Calculated properties

Al2MgBa2As4(010) surface (C2/m, no. 12), t_film = 6.1 Å
functional: DFT (PBEsol)
remark: doubtful: the cell's symmetry or starting geometry may have kept it from a lower structure
electron work function: 3.5 eV

PdPt5Ge2Si(010) surface (Amm2, no. 38), t_film = 22.8 Å
functional: r²SCAN+D3(BJ)
electron work function: 5.0 eV

Mn3Cr2V(101) surface (P4/mmm, no. 123), t_film = 8.0 Å
functional: r²SCAN+rVV10
electron work function: 4.2 eV

V4Mo5 (I4/mmm), (110) surface, 12.9 Å film
functional: hybrid DFT (HSE06)
electron work function: 4.7 eV

Sn2PdLa(100) surface (Cmcm, no. 63), t_film = 4.5 Å
functional: HISS
electron work function: 3.9 eV

Pt2Nb3Ti4, slab cut parallel to the (10-10) plane, thickness: approx. 8 Å, indexing: ordered cell, substitution: Pd for outermost Pt
functional: HSE12s
remark: doubtful: this k-mesh is coarse for a metal
electron work function: 3.8 eV

Y2Sb (Pnma), (110) surface, 7.6 Å film
functional: DFT (PBEsol)
electron work function: 3.3 eV

IrBa(11-20) surface (R-3m, no. 166), t_film = 4.4 Å
functional: DFT (LDA)
electron work function: 2.2 eV

Y4SiGeS2(100) surface (I-4m2, no. 119), t_film = 5.6 Å
functional: DFT (PBEsol)
electron work function: 3.6 eV

Ag7Pd2(10-10) surface (P-31m, no. 162), t_film = 8.5 Å
functional: DFT (LDA)
electron work function: 4.4 eV

VWGe4 (C2/m), (110) surface, 6.1 Å film
functional: DFT (LDA)
electron work function: 4.9 eV

AuAgTe(001) surface (C2/m, no. 12), t_film = 16.7 Å
functional: DFT (PBEsol)
electron work function: 4.8 eV

ZnNiTi4(110) surface (P4/mmm, no. 123), t_film = 8.4 Å
functional: hybrid DFT (HSE06)
remark: doubtful
electron work function: 4.0 eV

CoLaN3(010) surface (C2/m, no. 12), t_film = 6.0 Å
functional: r²SCAN+rVV10
electron work function: 2.5 eV

HfZr2Zn3 (P4/mmm), (110) surface, 11.6 Å film
functional: DFT (r2SCAN)
electron work function: 4.2 eV

AlZn2Sc2(100) surface (P4/mbm, no. 127), t_film = 6.7 Å
functional: DFT (PBEsol)
electron work function: 3.3 eV